First-principles data

rev-vdW-DF2 predicts that interstitial F at the coincidence interface of tetragonal MoSi2(110) with two sheets of graphene (1 solute per 0.71 nm², 4:13 surface-cell coincidence, twist 13.9°, graphene strain 2.1% and 1.8%) (remark: not checked against measurements; an idealized interface, with no sites tried inside the graphene) has an E_seg at the most stable site, relative to a bulk MoSi2 interstitial site (negative = bound) of -5.16 eV.